Calculated properties

RbBrF6 (space group R-3m), on the lattice of CsBrF6
functional: LDA
elastic constant C11: 28.30 GPa
elastic constant C12: 12.97 GPa
elastic constant C13: 7.86 GPa
elastic constant C33: 31.21 GPa
elastic constant C44: 0.28 GPa

ZnPt$_2$Sc (space group Fm$\bar{3}$m)
functional: PBEsol
remark: doubtful: the cell is unstable against strain in DFT
elastic constant C11: 120.1 GPa
elastic constant C12: 191.6 GPa
elastic constant C44: 74.22 GPa

AuTcF$_6$ (space group R$\bar{3}$)
functional: PET-MAD-S 1.6 (machine-learned potential)
elastic constant C11: 31.13 GPa
elastic constant C12: 29.89 GPa
elastic constant C13: 19.79 GPa
elastic constant C33: 22.83 GPa
elastic constant C44: -14.45 GPa

MnTl$_2$F$_4$ (space group I4/mmm)
functional: N12
remark: doubtful: the cell is unstable against strain in DFT
elastic constant C11: 76.30 GPa
elastic constant C12: 30.42 GPa
elastic constant C13: 31.83 GPa
elastic constant C33: 62.98 GPa
elastic constant C44: -8.34 GPa

Fr2NaLiSe2 (space group P-4m2), on the lattice of Fr2NaLiTe2
functional: PET-MAD-S 1.6 (machine-learned potential)
elastic constant C11: 17.49 GPa
elastic constant C12: 1.96 GPa
elastic constant C13: -1.79 GPa
elastic constant C33: -16.73 GPa
elastic constant C44: 2.44 GPa

CuYS2 (space group P-4m2)
functional: PBEsol
remark: doubtful: the cell is unstable against strain in DFT
elastic constant C11: 101.8 GPa
elastic constant C12: 54.05 GPa
elastic constant C13: 62.22 GPa
elastic constant C33: 67.49 GPa
elastic constant C44: -11.41 GPa

PtCu6Tl (space group P-6m2)
functional: PET-OMat-S (machine-learned potential)
elastic constant C11: 77.99 GPa
elastic constant C12: 210.8 GPa
elastic constant C13: 99.79 GPa
elastic constant C33: 211.0 GPa
elastic constant C44: 23.80 GPa

PdRuSi (space group P4/nmm)
functional: SevenNet-0 (machine-learned potential)
remark: doubtful: it relaxed to a cell whose proportions differ from the given one's by over 8%
elastic constant C11: 199.5 GPa
elastic constant C12: 180.8 GPa
elastic constant C13: 150.9 GPa
elastic constant C33: 278.6 GPa
elastic constant C44: -56.40 GPa

BiInPd$_4$Mn$_2$ (space group R$\bar{3}$m)
functional: MACE-MPA-0 (machine-learned potential)
elastic constant C11: 165.7 GPa
elastic constant C12: 94.00 GPa
elastic constant C13: 77.68 GPa
elastic constant C33: 149.1 GPa
elastic constant C44: 18.37 GPa

MoF$_6$ (space group Im$\bar{3}$m), under 6 GPa
functional: PET-OMat-S+D3(BJ) (machine-learned potential)
elastic constant C11: 144.8 GPa
elastic constant C12: 11.17 GPa
elastic constant C44: -11.63 GPa

TaCu (space group Pm-3m)
functional: MACE-MPA-0 (machine-learned potential)
elastic constant C11: 133.7 GPa
elastic constant C12: 190.3 GPa
elastic constant C44: 88.27 GPa

Al$_2$Mo (space group I4/mmm)
functional: HSE06
remark: doubtful: the cell is unstable against strain in DFT
elastic constant C11: 86.43 GPa
elastic constant C12: 262.2 GPa
elastic constant C13: 101.6 GPa
elastic constant C33: 227.0 GPa
elastic constant C44: 86.56 GPa

TaCu3 (space group P63/mmc)
functional: SevenNet-0 (machine-learned potential)
elastic constant C11: 154.8 GPa
elastic constant C12: 177.9 GPa
elastic constant C13: 135.7 GPa
elastic constant C33: 250.6 GPa
elastic constant C44: 20.95 GPa

Al$_2$Co (space group I4/mmm)
functional: PBEsol
remark: doubtful: differences from other cells or methods may come from unequal k-meshes, smearings or other settings
elastic constant C11: 186.7 GPa
elastic constant C12: 156.5 GPa
elastic constant C13: 117.8 GPa
elastic constant C33: 210.6 GPa
elastic constant C44: 148.6 GPa

Ag$_2$O (space group P4$_2$/mnm)
functional: PBEsol
remark: doubtful: the cell is unstable against strain in DFT
elastic constant C11: 128.8 GPa
elastic constant C12: 134.9 GPa
elastic constant C13: 74.43 GPa
elastic constant C33: 122.5 GPa
elastic constant C44: -86.52 GPa

LaAsSb (space group P4/nmm)
functional: SevenNet-0 (machine-learned potential)
elastic constant C11: 62.56 GPa
elastic constant C12: 136.3 GPa
elastic constant C13: 33.69 GPa
elastic constant C33: 73.60 GPa
elastic constant C44: -27.98 GPa

Hg$_7$Pt (space group Fm$\bar{3}$m)
functional: MACE-MPA-0 (machine-learned potential)
elastic constant C11: 33.28 GPa
elastic constant C12: 32.45 GPa
elastic constant C44: -9.91 GPa

Ni$_3$Pt$_5$Co$_2$Si$_5$ (space group R3m)
functional: PET-OMat-S (machine-learned potential)
elastic constant C11: 176.5 GPa
elastic constant C12: 164.6 GPa
elastic constant C13: 146.3 GPa
elastic constant C33: 187.6 GPa
elastic constant C44: 29.47 GPa

rock-salt NpP
functional: r2SCAN
remark: doubtful
elastic constant C11: 211.2 GPa
elastic constant C12: 102.0 GPa
elastic constant C44: -14.68 GPa

AgPtF$_6$ (space group R$\bar{3}$)
functional: PET-MAD-S 1.6 (machine-learned potential)
elastic constant C11: 45.67 GPa
elastic constant C12: 23.58 GPa
elastic constant C13: 27.63 GPa
elastic constant C33: 51.76 GPa
elastic constant C44: 0.59 GPa

Au4Sn3Sb (space group I4/mmm)
functional: PET-OMat-S (machine-learned potential)
elastic constant C11: 109.1 GPa
elastic constant C12: 26.07 GPa
elastic constant C13: 26.30 GPa
elastic constant C33: 109.7 GPa
elastic constant C44: -5.56 GPa

COTe (space group R3m)
functional: SevenNet-l3i5+D3(BJ) (machine-learned potential)
elastic constant C11: 11.93 GPa
elastic constant C12: 7.31 GPa
elastic constant C13: 18.73 GPa
elastic constant C33: 154.9 GPa
elastic constant C44: -0.64 GPa

VLi$_2$F$_6$ (space group P$\bar{3}$1m)
functional: SevenNet-0 (machine-learned potential)
elastic constant C11: 39.62 GPa
elastic constant C12: 80.48 GPa
elastic constant C13: 36.77 GPa
elastic constant C33: 98.43 GPa
elastic constant C44: -66.04 GPa

ScSiSe$_3$ (space group P$\bar{3}$1m), keeping the ScSiTe$_3$ lattice
functional: r2SCAN+D3(BJ)
elastic constant C11: 63.38 GPa
elastic constant C12: 8.43 GPa
elastic constant C13: -4.68 GPa
elastic constant C33: -0.77 GPa
elastic constant C44: 4.18 GPa

Co$_5$Cu$_3$Ru (space group I$\bar{4}$m2)
functional: PET-OMat-S (machine-learned potential)
elastic constant C11: 94.10 GPa
elastic constant C12: 204.8 GPa
elastic constant C13: 100.9 GPa
elastic constant C33: 156.2 GPa
elastic constant C44: 45.48 GPa

ReFeRhGe (space group F-43m)
functional: r2SCAN
remark: doubtful: the cell is unstable against strain in DFT
elastic constant C11: 224.2 GPa
elastic constant C12: 233.6 GPa
elastic constant C44: 68.32 GPa

SnNiCu$_2$ (space group R3m)
functional: PET-OMat-S (machine-learned potential)
elastic constant C11: 198.5 GPa
elastic constant C12: 108.3 GPa
elastic constant C13: 79.24 GPa
elastic constant C33: 222.2 GPa
elastic constant C44: 21.30 GPa

FeTi$_4$ (space group I4/m)
functional: SevenNet-0 (machine-learned potential)
elastic constant C11: 99.13 GPa
elastic constant C12: 79.94 GPa
elastic constant C13: 85.28 GPa
elastic constant C33: 155.3 GPa
elastic constant C44: 26.38 GPa

Al$_3$ZnNi$_4$La$_2$ (space group P$\bar{4}$m2)
functional: MACE-MPA-0 (machine-learned potential)
elastic constant C11: 110.3 GPa
elastic constant C12: 39.16 GPa
elastic constant C13: 67.05 GPa
elastic constant C33: 86.90 GPa
elastic constant C44: -69.46 GPa

V$_5$Ti$_4$ (space group I4/mmm)
functional: PET-OMat-S (machine-learned potential)
elastic constant C11: 162.3 GPa
elastic constant C12: 107.6 GPa
elastic constant C13: 105.2 GPa
elastic constant C33: 177.6 GPa
elastic constant C44: 8.16 GPa

AsSeBr (space group P3m1)
functional: PET-OMat-S+D3(BJ) (machine-learned potential)
elastic constant C11: 63.60 GPa
elastic constant C12: 19.19 GPa
elastic constant C13: -0.34 GPa
elastic constant C33: 3.73 GPa
elastic constant C44: -0.62 GPa

HfTaMo2Ge2 (space group P4mm)
functional: PET-OMAD-S (machine-learned potential)
remark: doubtful: the cell is unstable against strain in DFT
elastic constant C11: 215.6 GPa
elastic constant C12: 227.8 GPa
elastic constant C13: 107.3 GPa
elastic constant C33: 373.7 GPa
elastic constant C44: 42.46 GPa